Computed values

Within r2SCAN+rVV10, a P4/mmm FeNi (001)/Pm$\bar{3}$m ScPt$_{3}$ (100) stack is found to have an ideal work of separation of 4.50 J m-2, a minimum distance across the interface d$_{min}$ of 2.51 angstrom and a contact potential difference Φ(FeNi) − Φ(ScPt$_{3}$) of -0.48 eV.
an Im$\bar{3}$m Na (110)/R$\bar{3}$m Bi$_{2}$Se$_{3}$ (0001) stack was studied in r2SCAN+rVV10 (remark: this method failed a lab check: work of separation), where its ideal work of separation equals 0.89 J m-2.
Within r²SCAN, the 4H-SiC/Ge$_{0.3}$Si$_{0.7}$O$_{2}$ interface (remark: a learned potential made the glass) is found to have a ρ (insulator) of 2.598 g/cm3 and a relative permittivity of the insulating film at optical frequencies of 2.217.
Pt in place of Ti at the interface of Ti3SiC2(0001) on 4H-SiC(0001) (3.05×10¹⁴ per cm²) was studied in HSE (remark: an idealized interface; the same calculation in r2SCAN failed its lab check on Si and Ge), where its segregation energy from bulk Ti$_{3}$SiC$_{2}$ equals 0.29 eV and its electron Schottky barrier height shift, doped minus undoped equals -0.49 eV.
a Fm$\bar{3}$m MgSe (100)/P2$_{1}$/c LaTaO$_{4}$ (100) stack was studied in r2SCAN+rVV10, where its ideal work of separation equals 1.06 J m-2, its minimum distance across the interface d$_{min}$ equals 2.03 angstrom and its interface dipole potential step ΔV equals 1.41 eV.
a WGe$_{2}$ contact on ZnTe (001) was studied in r2SCAN with HSE06 band edges (remark: this method failed a lab check: a barrier's change between two contacts on one III–V crystal; this method failed a lab check: a barrier's change between two nitrides or other such compounds on Si or Ge), where its electron Schottky barrier equals 1.30 eV and its hole Schottky barrier equals 0.66 eV.
Within r2SCAN+rVV10, a Fm$\bar{3}$m ZrO$_{2}$ (111)/Cmcm InBr (111) stack is found to have an ideal work of separation of 0.50 J m-2, a minimum distance across the interface d$_{min}$ of 2.27 angstrom and an interface dipole potential step ΔV of -0.08 eV.
Within r²SCAN, In replacing Ge or Si at the interface of SiO$_{2}$ grown on Si$_{0.75}$Ge$_{0.25}$(001) (0.83×10¹⁴ atoms/cm²) (remark: includes band bending; an idealized interface; this method failed its lab check) is found to have an electron potential energy step due to the dopant, SiO$_{2}$ side minus Si$_{0.75}$Ge$_{0.25}$ side of 0.23 eV.
the In$_{0.25}$Al$_{0.75}$As$_{0.375}$P$_{0.625}$–Ge heterointerface grown on GaAs(110) was studied in HSE06 + spin-orbit coupling (remark: this method failed a lab check: barrier for electrons), where its conduction band discontinuity ΔE$_{c}$ (positive if higher in Ge) equals -0.012 eV.
Within r2SCAN+rVV10 with HSE06 band edges, R3m BaTiO$_{3}$ (11$\bar{2}$0) grown on Cc Cu$_{2}$SiSe$_{3}$ (010) is found to have a valence band discontinuity ΔE$_{v}$ (positive if higher in BaTiO$_{3}$) of -2.97 eV and a conduction band discontinuity ΔE$_{c}$ (positive if higher in BaTiO$_{3}$) of -0.72 eV.
P2$_{1}$/c La$_{2}$SiO$_{5}$ (100) grown on Pbca HfO$_{2}$ (010) was studied in r2SCAN+rVV10 with HSE06 band edges, where its valence band discontinuity ΔE$_{v}$ (positive if higher in La$_{2}$SiO$_{5}$) equals -0.11 eV and its conduction band discontinuity ΔE$_{c}$ (positive if higher in La$_{2}$SiO$_{5}$) equals 0.12 eV.
Within r2SCAN+rVV10, P21/c La2SiO5(010) on P42/mnm IrO2(110) (remark: this method missed its lab check) is found to have a bulk static ε$_{r}$ of the film material along the surface normal of 14.5 and a bulk ε$_{∞}$,zz of the film material (z along the film normal) of 3.65.
a P6$_{3}$/mmc V$_{2}$AlC (0001)/Cmcm CsCuO (110) stack was studied in r2SCAN+rVV10 (remark: this method failed a lab check: work of separation), where its ideal work of separation equals 0.40 J m-2.
2L-LiClO$_{2}$ was studied in r2SCAN+rVV10, where its W$_{sep}$ equals 0.286 J m-2, its shear-mode force constant per unit area equals 31.4 GPa/nm and its interlayer gap d$_{gap}$ (nucleus to nucleus) equals 1.287 angstrom.
Fm-3m BaF2(111) on F-43m SiGe(110) was studied in r2SCAN+rVV10, where its ideal work of separation equals 0.74 J m-2, its minimum distance across the interface d$_{min}$ equals 1.69 angstrom and its interface dipole potential step ΔV equals -1.77 eV.
F-43m AlAs(110) on Pnma La2TiO5(001) was studied in r2SCAN+rVV10, where its ideal work of separation equals 1.79 J m-2, its minimum distance across the interface d$_{min}$ equals 1.75 angstrom and its interface dipole potential step ΔV equals 2.55 eV.